Computed values

compound & symmetry & case & method & result \\
\hline
Ga5Al3As6Sb2 & Pm & selenium on the antimony site (next to 1 Al and 3 Ga), substituted fraction x = 1/4 & r²SCAN+D3(BJ)-ATM & calculated widest gap near the Fermi level 0.939 eV; calculated gap between filled and empty levels 0.000 eV \\
Cd7ZnTe8 & P3m1 & neutral vacancy on the tellurium sublattice (site 1 of 8), 48-site supercell & PBE0 & calculated widest gap near the Fermi level 2.064 eV; calculated gap between filled and empty levels 2.064 eV \\
HfSnPt2S8 & Cm & - & GW (G0W0@r²SCAN) & calculated widest gap near the Fermi level 1.854 eV; calculated gap between filled and empty levels 1.854 eV \\
Mg2TiO4 & Pbam & niobium on the titanium site, substituted fraction x = 1/4 & HSE06 hybrid DFT & calculated widest gap near the Fermi level 2.971 eV; calculated gap between filled and empty levels 0.047 eV; largest spin moment on one atom 0.580 μB \\